With PBE+rVV10L+U, we obtain for a sheet of CrBr2Cl a magnetic moment per atom of 0.75 μ_B/atom.

With r²SCAN, we obtain for In5PAs4 [R3m] (remark: doubtful: the gap is so narrow that the bands may be inverted) a directional harmonic mean hole mass ⟨1/mh*⟩⁻¹ of 0.049 m₀.

With PBE, we obtain for the (010) surface of SnSi2CGe2 [Cm] (3.7 Å thick) a surface energy σ of 0.58 J/m^2.

With r²SCAN, we obtain for the (110) surface of tetragonal SiS2 [I-42d] (9.5 Å thick) a computed bandgap of 2.80 eV.

Calculations on a neutral W-on-Ti antisite in TiWAl4 [Amm2] (36-atom cell, from the pure elements) with PBE yield a ΔEf of 1.53 eV.

With PBEsol, we obtain for a P(As) center (site 1 of 4) in NbMo3As4 (niobium molybdenum arsenide) [Pm] (ε_biaxial = -1%, strain plane (001) in the ordered-cell basis, doping level 1/16) a density of electronic states g(E) within roughly 0.4 eV on either side of the Fermi level of 0.568 states/eV per atom.

Calculations on a Zn(Ca)⁰ center (site 1 of 3) in CaZnO2 (calcium zinc oxide) [P3m1] (36-atom cell, chemical potentials of the pure elements) with r²SCAN (remark: doubtful: it includes the strain energy of another functional's geometry) yield a ΔEf of 2.45 eV.

Calculations on the (010) surface of W2SiGe3 [Amm2] (7.0 Å thick) with PET-MAD-S 1.6 (machine-learned potential) yield a surface energy σ of 1.68 J/m^2.

With PET-OMat-S (machine-learned potential), we obtain for intermetallic PtCdAl4 [C2/m] an average volume per atom of 19.3 A^3/atom.

Calculations on the (010) surface of MnP-type CoAs (5.2 Å thick) with r2SCAN+rVV10 (remark: doubtful) yield a density of electronic states g(E) within roughly 0.4 eV on either side of the Fermi level of 0.607 states/eV per atom, a spin polarisation in the vicinity of the Fermi level of -27.29 % and a highest spin moment of any atom of 1.124 Bohr magnetons.

With HSE06, we obtain for Hg4Te3Se [P-43m] (remark: doubtful: it includes the strain energy of another functional's geometry) an alloy formation enthalpy from the F-43m parent compounds HgTe and HgSe of 7.730 meV/atom.

Experiment gives bulk GeO2 (rutile, P42/mnm) a band gap of 4.68 eV. Calculations on the (100) surface of rutile GeO2 [P4_2/mnm] (13.3 Å thick) with HSE06@PBE yield a computed direct band gap of 3.730 eV.

Calculations on HfSnO4 (hafnium tin oxide) [Cmmm] with PET-OMat-S (machine-learned potential) yield an average volume per atom of 12.7 A^3/atom.

Calculations on Ga2AlPAs2 [Pm] with PBEsol yield a lattice constant a of 6.856 Å, a unit-cell parameter b of 3.958 Å and a lattice constant c of 9.676 Å.

Calculations on the (11-20) surface of InGaAs2 [P3m1] (10.5 Å film) with PBEsol yield a CBM depth below vacuum of 4.24 eV.

Calculations on the (010) surface of TiSiO4 [Cmmm] (12.5 Å thick) with LDA yield an ionization energy of 7.95 eV.

In the lab, LiF (Fm-3m) shows a static permittivity of 8.81. With PBE, we obtain for B1 LiF a static dielectric constant of 10.3.

Calculations on a Ti(Hf)⁰ center in Ti2HfCN2 [Imm2] (30-atom cell, chemical potentials of the pure elements) with PBEsol yield a ΔEf of 0.10 eV.

With PBE, we obtain for NbAsBr [Cm] (remark: doubtful: the cells may differ in a second way, such as a distortion that only some of them made, so their differences needn't come from the stated change) a density of electronic states g(E) within roughly 0.4 eV on either side of the Fermi level of 0.587 states/eV per atom.

Calculations on Li4PCl [R-3m] with PBEsol yield an average volume per atom of 18.0 A^3/atom.

Calculations on a P(Se) center (next to 3 Cd and 3 Sn) in SnCd2Se2Te [P3m1] (substituted fraction x = 1/8) with PET-OMat-S (machine-learned potential) yield an energy of substitution of 1.18 eV.

Calculations on the (010) surface of SiGe2N4 [P2_1/m] (4.5 Å thick) with PBE0@PBE yield a computed bandgap of 2.40 eV.

When undoped GaP0.5As0.5 (alloy, F-43m) is measured, the band gap is 2.05 eV. With LDA, we obtain for Sn substituting for Ga (site 5 of 6) in Ga2PAs [Cm] (16.7% Sn) a computed widest DOS gap near the Fermi level EF of 0.367 eV and a computed E_gap (HOMO-LUMO) of 0.000 eV.

With PBEsol, we obtain for NbTi3O8 [C2/m] an enthalpy of formation of -3.03 eV/atom.

Calculations on CsRb3WSeO6 [P3] with LDA yield an average volume per atom of 22.0 A^3/atom.

Calculations on a neutral Ge vacancy (site 1 of 2) in SiGe3O8 [Immm] (36-atom cell, from the pure elements) with MACE-MPA-0 (machine-learned potential) yield a ΔEf of 10.35 eV.

Calculations on MgTi2O4 (magnesium titanium oxide) [Cmcm] with revPBE yield an enthalpy of formation of -2.74 eV/atom.

Calculations on TaNbTe8 (tantalum niobium telluride) [P422] with r²SCAN yield an average volume per atom of 30.0 A^3/atom.

With PBEsol, we obtain for a Va(Ir)⁰ center in K4IrO4 (potassium iridium oxide) [I4/m] (36-atom cell, chemical potentials of the pure elements) a ΔEf of 5.71 eV.

Calculations on a P(Se) center (site 3 of 3) in In2Ga2Se3Te [P3m1] (with 16.7% phosphorus) with PBE yield a computed E_gap (HOMO-LUMO) of 0.000 eV.

With PW91, we obtain for a P(C) center (next to 6 Ta) in TaNbCN [P3m1] (substituted fraction x = 1/8) a density of electronic states g(E) within roughly 0.4 eV on either side of the Fermi level of 0.364 states/eV per atom.

With vdW-DF-cx, we obtain for Ti2GeSi3 [C2] a density of electronic states g(E) within roughly 0.2 eV on either side of the Fermi level of 0.369 states/eV per atom.